Simulation summary

At the PET-OMat-S (machine-learned potential) level, Na2ZnTiTe4 (I-4) shows a formation enthalpy of -0.66 eV atom⁻¹.
At the PET-OMat-S (machine-learned potential) level, L12 NiPt3 (Pm-3m) shows a formation enthalpy of -0.07 eV atom⁻¹.
At the PET-OMat-S (machine-learned potential) level, SnSi<sub>8</sub>C (No. 160) shows a formation enthalpy of 0.28 eV atom⁻¹.
At the LAK level, Pd<sub>2</sub>Te<sub>3</sub> (No. 166) (remark: doubtful: it includes the strain energy of another functional's geometry) shows a formation enthalpy of -0.18 eV atom⁻¹.